| Crystal | Space group | Case | observed | Functional | Remark | Result |
|---|---|---|---|---|---|---|
| FeSi-type osmium monosilicide | - | - | - | PW91 | - | bulk modulus B 203 GPa |
| PbGe2SiO8 | C2, #5 | using the SnGe2SiO8 cell parameters | - | GGA-PBE | - | conduction-band effective mass 0.70 m₀ |
| LiBSe2 | R3m | - | - | MACE-MPA-0 (machine-learned potential) | - | enthalpy of formation -0.31 eV/atom |
| Li3MnB2O6 | P21/c, #14 | - | - | PBE+U | - | magnetization M 0.00 μ_B/atom |
| CsRbSn2I6 | P4/mmm, #123 | - | - | GGA-PBE | - | V/N 49.8 Å³ per atom |
| Ta3VO10 | Pm | +3% biaxial strain in the (001) plane, other dimensions held | - | r²SCAN | doubtful | conduction-band effective mass 3.91 m₀ |
| Mn2HgTe3 | I-4m2, #119 | - | - | PET-OMat-S (machine-learned potential) | not the ground state | V/N 33.5 Å³ per atom |
| spinel cadmium chromium selenide | Fd-3m, #227 | - | saturation moment per atom = 0.849 μB (spinel, single crystal, 4.2 K, flux grown) | HSE | - | magnetization M 0.86 μ_B/atom |